First-principles data

At the r2SCAN+rVV10 level, the reaction Si2H6 → SiH3* + SiH3* (dissociative adsorption) on bare monoclinic HfO2(-111) (1.31 nm² cell) shows a length of the new Si-O bond in the product of 1.64 Å and a length of the new Si-Hf bond in the product of 2.82 Å.
At the r2SCAN level, an O vacancy with added 2 H near the interface of Al2O3 on Ge(001) (0.4 Å into the amorphous Al2O3 from interface 1, the upper (001) face of Ge against Al2O3) (remark: one site in one model; the passivant doesn't stay bonded at the defect; not checked against measurements) shows a passivation reaction energy (negative if exothermic) exchanging atoms with H2 molecules (Fermi level at mid-gap of Ge) of -1.16 eV.
According to PBEsol on r2SCAN geometries, vacancy-assisted Mg migration in TaN (P-62m, No. 189) (substitutional on the Ta site, paired with V_Ta) (remark: not checked against measurements; activation energies built on it missed their lab check) has a migration barrier (within the (001) plane) of 4.04 eV, a upper bound on the migration barrier (in all three dimensions) of 4.26 eV and a top of the highest hop in which the guest moves (above the lowest guest-vacancy pair) of 1.61 eV.
According to HSE06, an arsenic dangling bond with two Ga neighbours and one Al neighbour plus an added F atom, near an Al2O3/GaAs(001) (As-terminated) interface (GaAs side of interface 2 with Al2O3 (lower GaAs(001) face, As-terminated), distance 1.0 Å) (remark: one site in one model; the site was built around H, so may be tight; a lower structure may be missing; the passivant doesn't stay bonded at the defect; the defect moves or rebonds away from this site; not checked against measurements) has a binding energy (positive if bound) relative to a free F atom (Fermi level at the CBM of GaAs) of 5.42 eV.
According to r2SCAN on HSE06 geometries, the point defect Ru(Al) in AlN (charge +2, spin 1/2, about Cs symmetry, nucleus: N with 1 Ru at 1.89 Å and 3 Al at 1.95 to 1.97 Å, 1.89 Å from the atom with the most spin, mean of 2 alike) has a quadrupole coupling eQVzz/h of ¹⁴N of 2.32 MHz and a net spin on the atom (in its Voronoi cell) of 0.043 electrons.
According to one-shot HSE06 on r2SCAN+rVV10 orbitals and geometries, a freestanding anatase (I41/amd) TiO2 (101) slab with 6 cation layers (p(2×1), clean surfaces, 1 substitutional Al at Ti sites with 1 F at O sites per 39 Å² cell, dopants in the second cation layer from the surface) (remark: not checked against measurements; the k-mesh can miss a band edge) has an ionisation energy (face near the dopants) of 8.44 eV and an ionisation energy (far face) of 8.38 eV.
According to DD-r2SCAN, the Li(Be)–Vac(Be) complex in wurtzite BeO (lowest-energy configuration for each charge state) (remark: the pair may not be bound; not checked against measurements) has a relaxation volume (charge -2, Fermi level at the valence band top) of 9.0 Å³, a relaxation volume (charge -2, Fermi level at the conduction band bottom) of -7.3 Å³, a slope of the formation energy with tensile biaxial strain in the (001) plane (charge -2, Fermi level at the valence band top) of -418 meV/% and a slope of the formation energy with tensile strain under uniaxial stress along [100] (charge -2, Fermi level at the valence band top) of -157 meV/%.
At the r2SCAN level, GaAlAs2 (P-4m2) with Te on 6.25% of the As sites (1.4×10²¹ cm⁻³) (ordered alloy, periodic array of neutral dopants, at the undoped r2SCAN lattice, site symmetry mm2) (remark: not checked against measurements) shows a mean nearest-neighbor distance of Te of 2.683 Å, a shortest nearest-neighbor distance of Te of 2.663 Å, a longest nearest-neighbor distance of Te of 2.703 Å, a displacement of Te from the lattice site of 0.01 Å and a mean nearest-neighbor distance of the replaced atom in the undoped host of 2.457 Å.
At the DD-PBE0 on HSE06 geometries level, the point defect Mn(Hf) in HfSiO4 (I4_1/amd, No. 141) (charge +1, spin 2, about Cs symmetry, nucleus: O with 1 Si at 1.65 Å, 1 Mn at 1.90 Å and 1 Hf at 2.38 Å, 1.9 Å from the atom with the most spin) (remark: the ground state is unsure) shows an isotropic ¹⁷O hyperfine coupling a of 1.78 MHz, an axial ¹⁷O hyperfine coupling b (A∥ = a + 2b) of 2.70 MHz, a quadrupole coupling eQVzz/h of ¹⁷O of -5.53 MHz and a net spin on the atom (in its Voronoi cell) of -0.003 electrons.
At the r2SCAN+rVV10 level, ClF3 on an initially clean (110) surface of In0.5Ga0.5As (intact molecule, surface coverage 0.69 nm^-2) (remark: partly dissociated, with a bond stretched by over 18%; the alloy is an ordered stand-in; at best metastable, as a reacted form is lower in r2SCAN+rVV10) shows a net Bader charge on the adsorbate of -0.92 e and a vacuum level shift on adsorption of 0.72 eV.
At the r2SCAN+rVV10 level, Nb_5/MgO(100) (clean surface) (lowest-energy 2D structure, lying flat) (remark: the flat form isn't level) shows a shortest Nb-Nb distance within the cluster of 2.21 Å, a shortest distance to a surface O atom of 2.21 Å, a net Bader charge on the cluster of -0.13 e, a net Hirshfeld spin moment on the cluster of 1.0 μB and an adhesion energy against the free cluster frozen in this shape (positive if bound) of 5.19 eV.
At the HSE06 on r2SCAN geometries level, an O atom (bonded to 2 Ga and 1 Zn; 3.96 Å from the defect) (the lower in coupling of 2 such) at interstitial H (charge -1; as a hydroxyl; nearest metals Ga at 2.5 Å, Zn at 2.5 Å, In at 3.0 Å, In at 3.0 Å and Ga at 3.0 Å) in amorphous In-Ga-Zn-O (In:Ga:Zn = 1:3:6) (remark: such values missed their lab check; a learned potential made the glass; it may ionize in a larger cell; metals trap two of the electrons, and in HSE06 such forms are almost never as stable as charge +1) shows a quadrupole coupling C_Q of ¹⁷O of 5.58 MHz.